crystal & space group & method & enthalpy of mixing ΔH_mix from the I-4m2 end members B5N4P and B5N4As [meV atom⁻¹] \\
\hline
B10N8AsP & C222 & GFN1-xTB (tight binding) & 2.007 \\